Task: estimate the GGA-PBE result for Sn<sub>2</sub>Zr(010) (space group Fddd, No. 70) (12.1 Å thick film).
Answer: mean distance to the nearest neighbour 2.972 Å, distance between the film's outermost nuclei 11.13 Å and shortest distance between two atoms 2.913 Å

Task: estimate the GGA-PBEsol result for the (010) surface of orthorhombic InS (space group Pnnm) (21.4 Å film).
Answer: mean distance to the nearest neighbour 2.543 Å, distance between the film's outermost nuclei 18.63 Å and shortest distance between two atoms 2.520 Å

Q: What does GGA-PBEsol give for HfO<sub>4</sub>Zr(100) (space group I-4m2, No. 119) (4.0 Å thick film)?
A: The mean distance to the nearest neighbour is 1.995 Å, the distance between the film's outermost nuclei is 3.845 Å and the shortest distance between two atoms is 1.940 Å.

Q: What does GGA-PBEsol give for the (110) surface of Nb (space group Im-3m) (4.6 Å film)?
A: The mean distance to the nearest neighbour is 2.681 Å, the distance between the film's outermost nuclei is 2.127 Å and the shortest distance between two atoms is 2.681 Å.

Task: estimate the GGA-PBE result for the (110) surface of rock-salt MnO (space group Fm-3m) (6.3 Å film) (remark: not the ground state).
Answer: mean distance to the nearest neighbour 2.081 Å, distance between the film's outermost nuclei 4.534 Å and shortest distance between two atoms 2.040 Å

Task: estimate the GGA-PBEsol result for Cu<sub>2</sub>HfSc(110) (space group P4/mmm, No. 123) (6.8 Å thick film).
Answer: mean distance to the nearest neighbour 2.678 Å, distance between the film's outermost nuclei 4.804 Å and shortest distance between two atoms 2.623 Å

Q: What does GGA-PBEsol give for Ag<sub>2</sub>In<sub>3</sub>(10-10) (space group P-3m1, No. 164) (4.1 Å thick film)?
A: The mean distance to the nearest neighbour is 2.861 Å, the distance between the film's outermost nuclei is 2.702 Å and the shortest distance between two atoms is 2.856 Å.

Task: estimate the GGA-PBEsol result for the (100) surface of Cs3BrI2 (space group Cmmm) (15.7 Å film).
Answer: mean distance to the nearest neighbour 3.761 Å, distance between the film's outermost nuclei 12.71 Å and shortest distance between two atoms 3.698 Å

Q: What does GGA-PBE give for Bi<sub>2</sub>O<sub>2</sub>Se(101) (space group I4/mmm, No. 139) (11.2 Å thick film)?
A: The mean distance to the nearest neighbour is 2.360 Å, the distance between the film's outermost nuclei is 9.765 Å and the shortest distance between two atoms is 2.173 Å.

Task: estimate the GGA-PBE result for CoIrRu<sub>2</sub>(100) (space group I4/mmm, No. 139) (7.4 Å thick film).
Answer: mean distance to the nearest neighbour 2.521 Å, distance between the film's outermost nuclei 5.497 Å and shortest distance between two atoms 2.492 Å

Task: estimate the GGA-PBE result for tetragonal BaO<sub>2</sub>(001) (3.5 Å thick film).
Answer: mean distance to the nearest neighbour 1.957 Å, distance between the film's outermost nuclei 1.522 Å and shortest distance between two atoms 1.522 Å

Task: estimate the GGA-PBEsol result for InO<sub>3</sub>Sc(11-20) (space group R3c, No. 161) (10.8 Å thick film).
Answer: mean distance to the nearest neighbour 2.045 Å, distance between the film's outermost nuclei 10.03 Å and shortest distance between two atoms 1.909 Å

Q: What does GGA-PBEsol give for the (110) surface of B2 ScAl (space group Pm-3m) (7.1 Å film)?
A: The mean distance to the nearest neighbour is 2.897 Å, the distance between the film's outermost nuclei is 4.875 Å and the shortest distance between two atoms is 2.897 Å.

Q: What does PBE+D3(BJ) give for a sheet of alpha-OSn (space group P4/nmm, No. 129) (2 layers thick)?
A: The mean distance to the nearest neighbour is 2.248 Å, the height between the outermost atoms is 7.158 Å and the mean spacing of the layers is 4.811 Å.

Task: estimate the GGA-PBEsol result for a (101) film of Si<sub>2</sub>W (thickness ≈ 9 Å, As substituted for the outermost Si).
Answer: mean distance to the nearest neighbour 2.577 Å, height between the outermost atoms 7.995 Å and distance from a replaced site to the nearest atom of the rest of the film 2.614 Å

Task: estimate the GGA-PBEsol result for a (110) film of CoSi<sub>2</sub> (thickness ≈ 10 Å, Mo substituted for the outermost Co).
Answer: mean distance to the nearest neighbour 2.305 Å, height between the outermost atoms 7.885 Å and distance from a replaced site to the nearest atom of the rest of the film 2.379 Å

Q: What does GGA-PBEsol give for Bi<sub>2</sub>Pb<sub>2</sub>Te<sub>5</sub>(010) (space group Cm, No. 8) (9.5 Å thick film)?
A: The mean distance to the nearest neighbour is 3.022 Å, the distance between the film's outermost nuclei is 7.436 Å and the shortest distance between two atoms is 2.899 Å.

Task: estimate the GGA-PBE result for a (100) slab of nadorite (ClO<sub>2</sub>PbSb) (5.7 Å thick film).
Answer: mean distance to the nearest neighbour 2.260 Å, distance between the film's outermost nuclei 6.881 Å and shortest distance between two atoms 1.979 Å

Q: What does GGA-PBEsol give for the (010) surface of TaNbAsP (space group Imm2) (10.2 Å film)?
A: The mean distance to the nearest neighbour is 2.512 Å, the distance between the film's outermost nuclei is 8.824 Å and the shortest distance between two atoms is 2.458 Å.

Q: What does LDA give for cubic F<sub>2</sub>Sr(110) (12.0 Å thick film)?
A: The mean distance to the nearest neighbour is 2.408 Å, the distance between the film's outermost nuclei is 10.01 Å and the shortest distance between two atoms is 2.361 Å.

Q: What does GGA-PBEsol give for AsBiNi<sub>2</sub>(11-20) (space group P-6m2, No. 187) (3.8 Å thick film)?
A: The mean distance to the nearest neighbour is 2.359 Å, the distance between the film's outermost nuclei is 2.850 Å and the shortest distance between two atoms is 2.290 Å.

Q: What does GGA-PBEsol give for HfO<sub>4</sub>Ti(100) (space group P2<sub>1</sub>, No. 4) (9.7 Å thick film)?
A: The mean distance to the nearest neighbour is 1.946 Å, the distance between the film's outermost nuclei is 9.078 Å and the shortest distance between two atoms is 1.780 Å.

Q: What does GGA-PBEsol give for As<sub>2</sub>Cu<sub>2</sub>Sr(101) (space group I4/mmm, No. 139) (7.7 Å thick film)?
A: The mean distance to the nearest neighbour is 2.519 Å, the distance between the film's outermost nuclei is 6.730 Å and the shortest distance between two atoms is 2.322 Å.

Task: estimate the GGA-PBEsol result for a (11-20) film of B<sub>2</sub>Hf (thickness ≈ 8 Å, Sc substituted for the outermost Hf).
Answer: mean distance to the nearest neighbour 1.970 Å, height between the outermost atoms 6.485 Å and distance from a replaced site to the nearest atom of the rest of the film 2.547 Å